Simulation summary

| Formula | Symmetry | Case | Theory | Remark | Bader charge of the Li atom in charge state -1 [e] |
|---|---|---|---|---|---|
| diamond-cubic Ge | Fd-3m, cubic | point defect Li(Ge) | r2SCAN | this charge state isn't settled | 0.82 |